rhombohedral K2O8S2Sn (R-3m) by r²SCAN -> mean Bader atomic volume of potassium 17.6 Å^3, mean Bader atomic volume of tin 19.2 Å^3, mean Bader atomic volume of sulfur 3.5 Å^3, mean Bader atomic volume of oxygen 14.7 Å^3
rhombohedral Ag2Cr3NiSe8 (R-3m) by r²SCAN -> mean Bader atomic volume of silver 22.4 Å^3, mean Bader atomic volume of nickel 11.1 Å^3, mean Bader atomic volume of chromium 10.8 Å^3, mean Bader atomic volume of selenium 26.2 Å^3
monoclinic Mg2Pd3Pt4 (C2/m) by r²SCAN -> mean Bader atomic volume of magnesium 5.1 Å^3, mean Bader atomic volume of palladium 16.5 Å^3, mean Bader atomic volume of platinum 19.3 Å^3
rhombohedral Ag3F3O3W (R3) by r²SCAN -> mean Bader atomic volume of silver 18.6 Å^3, mean Bader atomic volume of tungsten 8.9 Å^3, mean Bader atomic volume of oxygen 13.0 Å^3, mean Bader atomic volume of fluorine 12.2 Å^3
orthorhombic Ni7P4Y2 (Pmn21) by r²SCAN -> mean Bader atomic volume of yttrium 13.8 Å^3, mean Bader atomic volume of nickel 11.6 Å^3, mean Bader atomic volume of phosphorus 15.5 Å^3
triclinic C10H4N2S2 (P-1) by r²SCAN+rVV10 -> mean Bader atomic volume of carbon 10.6 Å^3, mean Bader atomic volume of hydrogen 5.7 Å^3, mean Bader atomic volume of nitrogen 21.8 Å^3, mean Bader atomic volume of sulfur 22.7 Å^3
hexagonal Ge6MgNi6 (P6/mmm) by r²SCAN -> mean Bader atomic volume of magnesium 5.7 Å^3, mean Bader atomic volume of nickel 11.7 Å^3, mean Bader atomic volume of germanium 16.0 Å^3
tetragonal MoSnV2 (P4/mmm) by r²SCAN -> mean Bader atomic volume of vanadium 11.8 Å^3, mean Bader atomic volume of molybdenum 18.0 Å^3, mean Bader atomic volume of tin 21.4 Å^3
η-N2Ti3 by r²SCAN -> mean Bader atomic volume of titanium 11.1 Å^3, mean Bader atomic volume of nitrogen 11.3 Å^3
rhombohedral Cd2HgO3 (R-3m) by r²SCAN -> mean Bader atomic volume of mercury 23.0 Å^3, mean Bader atomic volume of cadmium 14.2 Å^3, mean Bader atomic volume of oxygen 13.1 Å^3
YAgO (Cmce) by r²SCAN -> mean Bader atomic volume of silver 26.3 Å^3, mean Bader atomic volume of yttrium 14.2 Å^3, mean Bader atomic volume of oxygen 14.6 Å^3
tetragonal Al4RhSc5 (P4/mmm) by r²SCAN -> mean Bader atomic volume of scandium 12.0 Å^3, mean Bader atomic volume of rhodium 25.5 Å^3, mean Bader atomic volume of aluminum 25.2 Å^3
CaLa2SiN (P4/mmm) by r²SCAN -> mean Bader atomic volume of calcium 14.5 Å^3, mean Bader atomic volume of lanthanum 24.0 Å^3, mean Bader atomic volume of silicon 42.7 Å^3, mean Bader atomic volume of nitrogen 15.6 Å^3
triclinic C16H38I2N4O2 (P-1) by r²SCAN+rVV10 -> mean Bader atomic volume of carbon 8.3 Å^3, mean Bader atomic volume of hydrogen 5.6 Å^3, mean Bader atomic volume of oxygen 19.3 Å^3, mean Bader atomic volume of nitrogen 11.9 Å^3, mean Bader atomic volume of iodine 52.6 Å^3
orthorhombic BSc4Se3 (Cmmm) by r²SCAN -> mean Bader atomic volume of scandium 11.1 Å^3, mean Bader atomic volume of boron 23.0 Å^3, mean Bader atomic volume of selenium 28.6 Å^3
TiNbPd2 (P4/mmm) by r²SCAN -> mean Bader atomic volume of titanium 10.6 Å^3, mean Bader atomic volume of niobium 14.7 Å^3, mean Bader atomic volume of palladium 18.8 Å^3
monoclinic CoGe2IrNb2 (Pm) by r²SCAN -> mean Bader atomic volume of niobium 14.2 Å^3, mean Bader atomic volume of cobalt 14.3 Å^3, mean Bader atomic volume of iridium 22.0 Å^3, mean Bader atomic volume of germanium 17.4 Å^3
Mn4InGaC2 (P-6m2) by r²SCAN -> mean Bader atomic volume of manganese 10.1 Å^3, mean Bader atomic volume of indium 19.8 Å^3, mean Bader atomic volume of gallium 16.9 Å^3, mean Bader atomic volume of carbon 9.8 Å^3
tetragonal AgLaNiSn2 (P4/nmm) by r²SCAN -> mean Bader atomic volume of lanthanum 23.3 Å^3, mean Bader atomic volume of nickel 16.9 Å^3, mean Bader atomic volume of silver 22.0 Å^3, mean Bader atomic volume of tin 24.2 Å^3
tetragonal Br2Cl4K2V (I4/m) by r²SCAN+U+rVV10 -> mean Bader atomic volume of potassium 20.9 Å^3, mean Bader atomic volume of vanadium 8.6 Å^3, mean Bader atomic volume of bromine 35.2 Å^3, mean Bader atomic volume of chlorine 29.4 Å^3
triclinic Ba3O9Ta2Ti (P-1) by r²SCAN+U -> mean Bader atomic volume of barium 21.4 Å^3, mean Bader atomic volume of titanium 9.1 Å^3, mean Bader atomic volume of tantalum 9.2 Å^3, mean Bader atomic volume of oxygen 12.8 Å^3
trigonal Ag2S6Sc2Zr (P-31m) by r²SCAN -> mean Bader atomic volume of silver 18.5 Å^3, mean Bader atomic volume of scandium 9.8 Å^3, mean Bader atomic volume of zirconium 12.5 Å^3, mean Bader atomic volume of sulfur 26.3 Å^3
tetragonal CrMoPt6 (P4/mmm) by r²SCAN -> mean Bader atomic volume of molybdenum 12.1 Å^3, mean Bader atomic volume of chromium 9.9 Å^3, mean Bader atomic volume of platinum 16.5 Å^3
triclinic C22H24Er2O16 (P-1) by r²SCAN+rVV10 -> mean Bader atomic volume of erbium 12.0 Å^3, mean Bader atomic volume of hydrogen 4.9 Å^3, mean Bader atomic volume of carbon 8.7 Å^3, mean Bader atomic volume of oxygen 15.2 Å^3